Computed values

HfVO4 (space group Cmmm), (100) surface plane, 6.5 Å slab | DFT (PBE) (remark: doubtful: it includes the strain energy of another functional's geometry) | E_surf: 0.4 J/m²
Sr3Hg2 (space group P4/mbm), (100) surface plane, 13.7 Å slab | MACE-MPA-0 (machine-learned potential) | E_surf: 0.4 J/m²
PdNi4 (space group C2/m), (100) surface plane, 10.8 Å slab | r2SCAN meta-GGA | E_surf: 2.0 J/m²
ordered NbAs1.5P0.5 (space group Cm), (010) surface plane, 10.0 Å slab | rev-vdW-DF2 (remark: doubtful: it includes the strain energy of another functional's geometry) | E_surf: 1.9 J/m²